Simulation summary

HISS + transition-state theory with a kT/h prefactor gives a missing O atom near the interface of Al2O3 on In0.5Ga0.5As(001) terminated by cations (1.0 Å into the amorphous Al2O3 from interface 1, the upper cation-terminated (001) face of In0.5Ga0.5As against Al2O3, total charge 0, reaction: the O vacancy + H2 → 2 H on its cations) (remark: one path at one site in one model; not checked against measurements) a log10 k_f (k_f in s⁻¹, ZPE-corrected) at 125 °C of 8.0, a log10 k_f (k_f in s⁻¹, ZPE-corrected) at 400 °C of 10.2, a log10(k_reverse [s⁻¹]) at 125 °C, incl. ZPE of -10.7 and a log10(k_reverse [s⁻¹]) at 400 °C, incl. ZPE of -0.8. RPBE + transition-state theory with a kT/h prefactor gives a dangling bond of N3≡Ga• type near the SiO2 interface with both polar faces of GaN (0.7 Å into the GaN from interface 1, the Ga face, (0001), of GaN against SiO2, total charge 0, reaction: among the atoms of Ga-H + HCl, a step that breaks Ga-H and O-H and forms Ga-Cl and H-H) (remark: one path at one site in one model; a more direct path may be much lower; not checked against measurements) a log10 k_f (k_f in s⁻¹, ZPE-corrected) at 125 °C of 8.8, a log10 k_f (k_f in s⁻¹, ZPE-corrected) at 400 °C of 10.7, a log10(k_reverse [s⁻¹]) at 125 °C, incl. ZPE of 7.1 and a log10(k_reverse [s⁻¹]) at 400 °C, incl. ZPE of 9.7. HISS + transition-state theory with a kT/h prefactor gives an unsaturated bond on a Si atom bonded to three C atoms, close to the interface of SiO2 on 4H-SiC(11-20) (0.8 Å into the 4H-SiC from interface 1, total charge 0, reaction: Si-H + HF → Si-F + H2) (remark: one path at one site in one model; an end point may not be fully relaxed; not checked against measurements) a log10 k_f (k_f in s⁻¹, ZPE-corrected) at 125 °C of -13.8, a log10 k_f (k_f in s⁻¹, ZPE-corrected) at 400 °C of -2.7, a log10(k_reverse [s⁻¹]) at 125 °C, incl. ZPE of -6.4 and a log10(k_reverse [s⁻¹]) at 400 °C, incl. ZPE of 1.7.